Relaxed structures from a DFT study of SiH3(NMe2) adsorbed on α-cristobalite SiO2(101) with 4.9 OCH3 per nm²

They can include metastable forms and reference structures, such as a clean host or a free molecule. Learned potentials proposed many of the starting structures, and made any amorphous part.

A slab (C10H41NO64Si33), relaxed in r2SCAN+rVV10 with the first 40 atoms held:
149
Lattice="12.8567 0 0 -2.0524 12.6918 0 0 0 31" pbc="T T F"
H 7.08 2.814 5
H 3.353 5.987 5
H -0.375 9.16 5
H 8.755 12.333 5
H 1.73 0.184 5.474
H 10.859 3.357 5.474
H 7.132 6.53 5.474
H 3.405 9.703 5.474
O 5.86 1.102 6.332
O 2.133 4.275 6.332
O 11.262 7.448 6.332
O 7.535 10.621 6.332
Si 6.589 2.542 6.355
Si 2.862 5.715 6.355
Si -0.866 8.888 6.355
Si 8.264 12.061 6.355
Si 2.254 0.294 6.843
O 9.267 0.518 6.773
Si 11.383 3.467 6.843
O 5.539 3.691 6.773
Si 7.656 6.64 6.843
O 1.812 6.864 6.773
Si 3.929 9.813 6.843
O 10.941 10.037 6.773
O 0 2.816 6.898
O 9.129 5.989 6.898
O 5.402 9.162 6.898
O 1.675 12.335 6.898
Si 5.232 0.017 7.345
O 2.383 1.84 7.29
Si 1.505 3.19 7.345
O 11.512 5.013 7.29
Si 10.634 6.363 7.345
O 7.785 8.186 7.29
Si 6.907 9.536 7.345
O 4.058 11.358 7.29
O 7.806 2.577 7.414
O 4.078 5.75 7.414
O 0.351 8.923 7.414
O 9.48 12.096 7.414
Si 9.105 1.718 7.845
Si 5.377 4.891 7.843
Si 1.65 8.065 7.845
Si 10.776 11.236 7.84
O 10.407 2.675 7.865
O 6.679 5.848 7.865
O 2.953 9.021 7.864
O -0.776 12.191 7.866
O 5.26 0.653 8.831
O 1.525 3.827 8.832
O 10.671 7.004 8.828
O 6.936 10.17 8.833
O 8.921 1.119 9.332
O 5.189 4.275 9.322
O 1.472 7.459 9.329
O 10.555 10.623 9.313
Si 4.727 0.403 10.333
Si 0.99 3.571 10.333
O 9.366 5.325 10.325
Si 10.124 6.751 10.323
Si 6.4 9.929 10.335
O 0.242 2.142 10.354
O 5.638 8.507 10.365
O 1.937 11.664 10.369
O 3.694 1.571 10.749
O 9.092 7.915 10.742
Si 9.556 1.287 10.81
Si 5.824 4.448 10.798
O -0.051 4.724 10.77
Si 2.097 7.637 10.811
O -0.163 10.117 10.786
Si -1.63 10.781 10.773
O 5.38 11.104 10.756
O 11.023 0.619 10.888
O 7.293 3.782 10.883
O 3.569 6.978 10.904
O 9.705 2.848 11.207
O 5.979 6.01 11.176
O 2.228 9.192 11.216
O -1.473 12.341 11.165
Si 12.54 0.981 11.322
Si 8.802 4.184 11.313
Si 5.083 7.345 11.334
Si 1.311 10.527 11.331
O 5.962 0.482 11.373
O 2.224 3.635 11.375
O 11.349 6.803 11.378
O 7.632 9.979 11.381
Si 3.514 2.774 11.818
O 4.84 3.709 11.845
Si -0.217 5.945 11.821
O 1.123 6.853 11.834
Si 8.926 9.12 11.814
O 10.26 10.04 11.836
Si 5.193 12.308 11.824
O 8.575 0.544 11.854
O 8.88 4.773 12.822
O -0.228 1.495 12.857
O 5.185 7.857 12.87
O 1.256 11.04 12.852
O 3.221 2.249 13.318
O -0.498 5.444 13.337
O 8.651 8.588 13.317
O 4.893 11.789 13.323
H 1.17 0.215 13.722
H 4.275 0.489 13.683
H 0.308 3.566 13.708
H 6.625 6.606 13.705
H 0.575 8.85 13.67
H 5.92 10.018 13.689
H 9.811 6.915 13.75
C 0.205 0.677 13.941
H 10.018 3.412 13.905
H 1.454 4.909 13.874
C 5.659 7.056 13.946
C 9.071 3.954 13.97
C 0.418 4.6 14.036
H 10.61 8.483 14.023
C 4.172 1.501 14.077
H 5.151 1.99 14.069
H 8.253 3.236 14.083
C 9.661 7.942 14.09
C 5.824 11.03 14.088
H 6.809 11.507 14.095
H 4.943 6.264 14.188
Si 1.271 10.037 14.226
H 10.274 12.587 14.155
H 2.728 9.975 14.495
H 1.908 7.084 14.621
H 0.309 1.318 14.817
H 9.093 4.608 14.843
H 5.782 7.707 14.813
H 3.807 1.451 15.103
H 0.189 4.673 15.101
H 9.327 7.935 15.13
H 5.445 10.979 15.109
H 0.481 10.854 15.185
H -0.335 7.487 15.303
H 3.242 7.917 15.433
C 2.246 7.497 15.573
N 1.327 8.558 15.986
C -0.012 8.014 16.202
H 2.291 6.693 16.32
H -0.707 8.831 16.404
H -0.026 7.314 17.048
H 2.784 9.691 16.963
C 1.818 9.235 17.181
H 1.117 10.02 17.465
H 1.933 8.538 18.022

A slab (C8H32O64Si32), relaxed in r2SCAN+rVV10 with the first 40 atoms held:
136
Lattice="12.8567 0 0 -2.0524 12.6918 0 0 0 27" pbc="T T F"
H 7.08 2.814 5
H 3.353 5.987 5
H -0.375 9.16 5
H 8.755 12.333 5
H 1.73 0.184 5.474
H 10.859 3.357 5.474
H 7.132 6.53 5.474
H 3.405 9.703 5.474
O 5.86 1.102 6.332
O 2.133 4.275 6.332
O 11.262 7.448 6.332
O 7.535 10.621 6.332
Si 6.589 2.542 6.355
Si 2.862 5.715 6.355
Si -0.866 8.888 6.355
Si 8.264 12.061 6.355
Si 2.254 0.294 6.843
O 9.267 0.518 6.773
Si 11.383 3.467 6.843
O 5.539 3.691 6.773
Si 7.656 6.64 6.843
O 1.812 6.864 6.773
Si 3.929 9.813 6.843
O 10.941 10.037 6.773
O 0 2.816 6.898
O 9.129 5.989 6.898
O 5.402 9.162 6.898
O 1.675 12.335 6.898
Si 5.232 0.017 7.345
O 2.383 1.84 7.29
Si 1.505 3.19 7.345
O 11.512 5.013 7.29
Si 10.634 6.363 7.345
O 7.785 8.186 7.29
Si 6.907 9.536 7.345
O 4.058 11.358 7.29
O 7.806 2.577 7.414
O 4.078 5.75 7.414
O 0.351 8.923 7.414
O 9.48 12.096 7.414
Si 9.101 1.718 7.84
Si 5.378 4.892 7.841
Si 1.649 8.063 7.843
Si 10.78 11.238 7.847
O 10.408 2.67 7.867
O 6.679 5.849 7.864
O 2.951 9.02 7.865
O -0.776 12.195 7.865
O 5.248 0.649 8.836
O 1.543 3.815 8.838
O 10.668 7.003 8.828
O 6.945 10.176 8.828
O 8.874 1.115 9.318
O 5.192 4.283 9.321
O 1.455 7.441 9.318
O 10.6 10.645 9.337
Si 4.711 0.392 10.338
O 0.257 2.12 10.341
Si 1.008 3.553 10.337
O 9.37 5.298 10.307
Si 10.118 6.73 10.319
O 5.603 8.499 10.299
Si 6.381 9.914 10.316
O 1.891 11.662 10.342
O 9.081 7.888 10.745
O 5.361 11.087 10.733
O 10.983 0.59 10.817
Si 9.517 1.268 10.789
O 3.686 1.56 10.778
Si 5.824 4.468 10.796
O -0.031 4.713 10.757
Si 2.087 7.606 10.796
Si -1.651 10.796 10.829
O 7.286 3.79 10.883
O 3.555 6.939 10.879
O -0.177 10.15 10.93
O 9.684 2.821 11.203
O 5.985 6.031 11.172
O 2.236 9.168 11.174
Si 12.471 1.002 11.299
Si 8.8 4.171 11.309
Si 5.065 7.353 11.297
Si 1.351 10.51 11.334
O -1.537 12.352 11.263
O 5.94 0.437 11.384
O 2.218 3.591 11.405
O 11.342 6.774 11.373
O 7.597 9.938 11.38
O 8.558 0.515 11.847
Si 3.547 2.772 11.848
O 4.829 3.751 11.836
Si -0.219 5.924 11.818
O 1.104 6.86 11.837
Si 8.893 9.086 11.819
O 10.215 10.025 11.843
Si 5.177 12.272 11.823
O 12.441 1.622 12.801
O 8.897 4.761 12.814
O 5.15 7.933 12.807
O 1.481 11.047 12.852
H 2.226 0.604 13.139
O -0.508 5.405 13.321
O 8.61 8.554 13.318
O 4.905 11.722 13.314
O 3.458 2.28 13.378
H 10.857 0.655 13.745
H 9.781 6.88 13.714
H 2.797 9.672 13.697
H 6.043 10.026 13.711
H 0.554 3.674 13.752
H 6.4 6.64 13.849
C 11.917 0.881 13.896
C 2.626 1.262 13.913
H 10.164 3.51 13.879
C 5.423 7.118 13.945
C 9.171 3.959 13.959
C 1.93 10.28 13.964
H 10.412 12.635 14.035
H 8.422 3.171 14.078
C 0.459 4.705 14.101
H 1.436 5.192 14.051
H 4.654 6.35 14.072
C 9.595 7.883 14.102
H 10.535 8.443 14.112
C 5.882 11.035 14.093
H 6.835 11.572 14.09
H 1.128 9.632 14.331
H 1.797 1.718 14.459
H 3.223 0.659 14.597
H 12.023 1.49 14.795
H 9.144 4.61 14.832
H 5.427 7.767 14.821
H 2.22 10.977 14.75
H 0.114 4.707 15.135
H 9.213 7.813 15.12
H 5.509 10.982 15.116
